{"compound": "gaseous hexafluorobutadiene (C4F6)", "system": "C atom (bonded to 2 F and C; one of 2 alike), isolated molecule", "method": "RPBE ΔSCF on r²SCAN+rVV10 geometries", "C 1s CEBE (vs. vacuum, calibrated to one measured line) [eV]": 295.71, "ΔBE(C 1s) vs. gas-phase CH4 (reference C bonded to 4 H) [eV]": 4.87}
{"compound": "MoOCl4 on clean C54-TiSi2(001)", "system": "coverage 0.64 per nm², reacted: split into MoCl2 (on Si and Ti), O (on Si and Ti) and 2 × Cl (on Ti), 1 Mo-O and 2 Mo-Cl bonds opened", "method": "optB88-vdW", "remark": "not checked against measurements; the thin slab distorts; the surface is metastable, as it has a lower form; other products may be lower", "energy change on reactive adsorption of the gas-phase molecule (negative if exothermic) [eV]": -7.33}
{"compound": "Ca/Ta co-doped rocksalt AlN with 33.3% Ca and 16.7% Ta on the cation sites", "system": "no applied stress, one SQS realization with cell contents Al24Ca16Ta8N48", "method": "LDA", "remark": "not checked against measurements", "a [Å]": 4.424}
{"compound": "methylated amorphous SiO2 with 2.8 × 10¹⁴ Si-CH3/cm² and 1.4 × 10¹⁴ OH/cm² (SiOCH model)", "system": "reaction O-H* + Ru(EtCp)(dmpd) → O-Ru(EtCp)* + Hdmpd (Ru(EtCp)(dmpd) = (2,4-dimethylpentadienyl)(ethylcyclopentadienyl)ruthenium) at a full inhibitor layer of (dimethylamino)trimethylsilane (bound by SiMe3(NMe2) + H* → SiC3H9* + C2H7N; 0.7 per nm²), supercell area of 1.45 nm²", "method": "r²SCAN+rVV10", "remark": "not checked against measurements; one patch of a glass that a learned potential made; the slab may have a lower form; the top may be a constrained point on the way into the layer", "saddle-point energy relative to the isolated reactants [eV]": 1.08, "shift of the transition-state energy by the inhibitor, inhibited less uninhibited surface, each at its best site [eV]": 0.65}